Computed values

Formula; Symmetry; Theory; Remark; Result
CsRbTe; No. 216; DFT (PBEsol); doubtful; mh* (harmonic average over directions) 1.920 mₑ
Al2CaCd2Se6; No. 1; WC; -; mh* (harmonic average over directions) 1.222 mₑ
InLi5O4; No. 10; r2SCAN meta-GGA; doubtful; mh* (harmonic average over directions) 1.825 mₑ
H6SnSr; No. 225; GLLB-SC; doubtful; mh* (harmonic average over directions) 1.216 mₑ
Al2Cd2GeN6Si; No. 1; DFT (PBEsol); -; "mh* (harmonic average over directions) 1.626 mₑ; arithmetic mean of the Voigt and Reuss shear moduli 93.62 GPa; isotropic Young's modulus in the Voigt–Reuss–Hill (VRH) scheme 240.1 GPa; frequency of the highest optical mode at Γ in the computed cell 872.7 cm-1; formation energy referenced to the P21 phases of CdAlSiN3 and CdAlGeN3 2.321 meV atom⁻¹; ν (Hill average) 0.282"
CsLaMo2O8; No. 164; r2SCAN meta-GGA; doubtful; mh* (harmonic average over directions) 3.905 mₑ
Cs2GaO4Sc; No. 10; DFT (PBEsol); -; "mh* (harmonic average over directions) 0.856 mₑ; arithmetic mean of the Voigt and Reuss shear moduli 48.49 GPa; isotropic Young's modulus in the Voigt–Reuss–Hill (VRH) scheme 126.0 GPa; ν (Hill average) 0.299; longitudinal sound speed in the polycrystalline material 5.264 km/s"
Al4GeSiO10; Amm2; DFT (PBEsol); doubtful; mh* (harmonic average over directions) 2.237 mₑ
Cu4S3TeTi; No. 8; r2SCAN meta-GGA; doubtful; mh* (harmonic average over directions) 0.992 mₑ
KPb2RbS3; No. 8; DFT (PBEsol); -; "mh* (harmonic average over directions) 0.506 mₑ; arithmetic mean of the Voigt and Reuss shear moduli 8.40 GPa; isotropic Young's modulus in the Voigt–Reuss–Hill (VRH) scheme 21.51 GPa; frequency of the highest optical mode at Γ in the computed cell 250.8 cm-1; ν (Hill average) 0.281; longitudinal sound speed in the polycrystalline material 2.448 km/s"
AgBiBr3Cl3Fr2; No. 42; r2SCAN meta-GGA; -; "mh* (harmonic average over directions) 0.401 mₑ; frequency of the highest optical mode at Γ in the computed cell 235.7 cm-1"
C4CdHgN4S3Se; No. 1; DFT (PBEsol); doubtful; mh* (harmonic average over directions) 3.212 mₑ